DFT results

With PBE0-D3(BJ)/SMD//B3LYP-D4, we obtain for the aqueous oxidation of the Si-H bond of SiH(CH3)2-H (a cluster model of hydrogen-rich SiC or SiCO) by HO2⁻ (3 addl. explicit H2O, 1 M etchant, alt. path (not lowest found), stepwise oxidation) (remark: this method missed its lab check) a Gibbs free energy barrier at 25 °C (largest rise from the reactants or any preceding minimum) of 78.7 kJ mol⁻¹.
Calculations on the gas-phase ion-pair formation e⁻ + Al(NMe2)3 → Al(NMe2)2⁻ + NMe2⁺ (rearranged) + e⁻ with r2SCAN-D4//ωB97X-D3(BJ) (remark: not checked against measurements) yield a thermodynamic threshold (T = 0 K) of 8.58 eV.
With rev-vdW-DF2, we obtain for the band of the torsion of OH bonded to Si (mixed with the bend of OH bonded to Hf; the higher in wavenumber of 2 such; one mode per cell) at the reacting site before the step O-Hf(C5H5)(OH)2* + H2O → O-Hf(OH)3* + CpH (earlier: HfCp(NMe2)3 binds at O-H and loses NMe2 as HNMe2, then H2O replaces the grafted group's NMe2 with OH, releasing HNMe2 (twice)) on α-cristobalite SiO2(101) with 4.9 single silanols per nm² (1.6 nm² cell) (remark: not checked against measurements) a per-cell infrared absorption intensity for light polarized normal to the surface of 0.4 km/mol.
Calculations on 4H-SiC:Mg (P63mc, [Mg] = 1.3×10²¹ cm⁻³, 2.78% of Si sites) (periodic neutral impurity centers of 3m symmetry, pseudo-cubic site with a first shell of 4 C, pristine r2SCAN lattice vectors, non-SOC calculation) with DFT (r2SCAN) (remark: not checked against measurements; another form is close in energy, and other methods may prefer it; the valence band edge is ill-defined) yield a calculated mean energy of the lowest minority-channel dopant-induced gap band relative to the valence-band maximum of 0.38 eV, a calculated bottom of the lowest-lying minority-spin impurity band within the bandgap, relative to the VBM of 0.23 eV, a calculated top of the lowest minority-spin impurity band in the gap above the valence band edge of 0.74 eV, a filling fraction of the lowest-lying minority-spin impurity band within the gap of 5.0 %, a Mg contribution to the lowest impurity band within the band gap, minority-spin channel of 6 % and a weight of the lowest minority-spin in-gap impurity band on the atoms neighboring Mg of 45 %.
Calculations on the point defect Sn$_\text{C}$ in zinc-blende SiC (net charge: +3, unpaired electrons: 3, free-carrier scattering omitted) with HSE06 (partly with r2SCAN force constants) + T-matrix and Boltzmann transport (remark: the same calculation in r2SCAN missed its lab check on dopants that give free carriers; the defect's scattering is probably a little low; leaves out scattering by the defect's spin or reorientation; may not be converged in the phonon mesh; rough, as it's largely extrapolated to long waves; from a small supercell, whose images affect the defect strongly) yield a phonon thermal conductivity at room temperature and a defect density of 1 × 10²¹ cm⁻³ of 50.6 W/mK.
With PBE0-D3(BJ)//ωB97X-D3(BJ), we obtain for the gas-phase formation of SnH$_{3}$(CH$_{3}$) and CH$_{4}$ from SnH$_{2}$(CH$_{3}$)$_{2}$ and H$_{2}$ by protonolysis (remark: the same calculation in ωB97M-V missed its lab check on activation energies) an activation enthalpy at 298 K relative to the separated reactants on the singlet surface of 261.4 kJ mol⁻¹.
With r2SCAN on r2SCAN+rVV10 geometries, we obtain for an N atom (in C4H12N2Zr; bonded to 2 C and Zr, and to Hf of the surface) of the adsorbed product of the step O-H* + O-Zr(NMe2)3* → (O)2Zr(NMe2)2* + HNMe2 (earlier: Zr(NMe2)4 binds at O-H and loses NMe2 as HNMe2) on HfO$_{2}$($\bar{1}$11) (monoclinic, hydroxylated, 2.3 terminal OH nm⁻² + 2.3 bridging OH nm⁻²) (surface concentration Γ = 0.76 nm⁻²) (remark: the product may have lower forms) a Bader charge on N in the ground state of -1.29 e, a Q$_{Bader}$ of N (final state, incl. core-hole charge) of -1.21 e and a gain in QTAIM electron population of the adsorbate due to the core hole (exaggerates the charge transfer) of 0.26.
With r2SCAN+rVV10, we obtain for a neutral P atom on N's site in AlN(0001) covered with H (θ(H) = 3/4 of atop sites, 1.00 nm² surface cell) (remark: includes a rearrangement of the surface; its k-points omit Γ, so the gap may be too wide) a highest occupied level of the slab with P in the second atomic layer, relative to vacuum of -7.62 eV, a LUS of the slab with P in the second atomic layer vs. E$_{vac}$ of -3.65 eV, a highest occupied level of the slab (with P in the sixth atomic layer, relative to vacuum) of -8.15 eV and a lowest unoccupied level of the slab (with P in the sixth atomic layer, relative to vacuum) of -4.18 eV.
Calculations on the gas-phase protolysis HfH3(CH3O) + H2 → HfH4 + CH3OH with ωB97X-D3(BJ) yield a reacting Hf-O bond length in reactant 1 of 1.88 Å, a Mayer bond order (MBO) of the reactive Hf–O bond in the first reactant of 1.14, a q$_{Hirshfeld}$(Hf) in the first reactant of 0.73 e, a length of the H-H bond of the second reactant that undergoes reaction of 0.76 Å and a Mayer bond order of the reacting H–H bond in the second reactant of 1.00.
With rev-vdW-DF2 on r2SCAN+rVV10 geometries, we obtain for one HF molecule in vitreous GeSe$_{2}$ (remark: not checked against measurements; a learned potential made the glass) a median over 5 cells of the minimum solution energy (relative to the free gas, negative if bound) of -0.42 eV.
Calculations on a Zn atom (bonded to 5 O; to 4 O without the defect; 3.57 Å from the defect) at an O vacancy with one H 2.0 Å away (charge -1; as H on metal; the missing O was bonded to 3 In and 1 Zn; the metals nearest to the vacant site are Zn at 1.5 Å, In at 2.0 Å, In at 2.3 Å, In at 2.8 Å and In at 3.0 Å) in amorphous In-Zn oxide (In:Zn = 1:1) with HSE06 on r2SCAN geometries (remark: such values missed their lab check; a learned potential made the glass; it may ionize in a larger cell; metals trap two of the electrons, and in HSE06 such forms are almost never as stable as charge +1) yield a C_Q (e²qQ/h) of ⁶⁷Zn of -7.9 MHz.
Calculations on wurtzite GaN alloyed with Be and Hf at 25% and 25% of the cation sites, respectively (fully relaxed, one Ga$_{24}$Be$_{12}$Hf$_{12}$N$_{48}$ SQS, lowest unconstrained polarization switching pathway found for 48 f.u.) with HSE06 on r2SCAN+rVV10 geometries yield a calculated band gap (at the transition state) of 3.24 eV.
With RPBE, we obtain for Co diffusing along the (10$\bar{1}$3)[1$\bar{2}$10] STGB of hcp Ru (remark: the same calculation in r2SCAN missed its lab check) a relative stability of substitutional Co (energy above the lowest-energy Co state there) of 0.00 eV, an energy of substitutional Co paired with an Ru-site vacancy, relative to the lowest-energy Co state there of 1.86 eV and a ΔE$_{int}$ for Co (interstitial or interstitialcy, relative to the most stable Co state there) of 2.41 eV.
Calculations on aqueous H$_{2}$O$_{2}$ oxidation of the Si–H bond of SiH$_{2}$(NH$_{2}$)–H as a molecular model of hydrogen-rich nitride or polysilazane (with 3 extra water molecules treated explicitly, 1 mol L⁻¹ etchant, oxidation via a multistep mechanism) with B3LYP-D4/C-PCM (remark: this method missed its lab check; probably overstates the barrier, as another protonated group would leave first) yield a ΔG(lower → upper point) at T = 25 °C using the barrier-determining pair from ωB97M-V of 74.4 kJ mol⁻¹.
Calculations on Rh(acac)(CO)$_{2}$(a) → Rh(acac)(CO)(a) + CO(a) over Rh(211) carrying a preadsorbed B layer of 11.2 per nm² (1.78 nm² cell, acac: acetylacetonate) with RPBE//rev-vdW-DF2 (remark: the surface itself rearranges) yield a barrier height from the adsorbed reactant to the transition state of 0.16 eV and an E$_{a}$,app (from the gas-phase reactant) of -1.02 eV.
Calculations on a bilayer of boron phosphide on MoSSe (Se-Mo-S from the bottom) in AbA Ba stacking (site order bottom to top, uppercase = anion, coherently strained layers) with rev-vdW-DF2 with spin-orbit coupling (remark: not checked against measurements) yield a calculated band gap of 0.92 eV.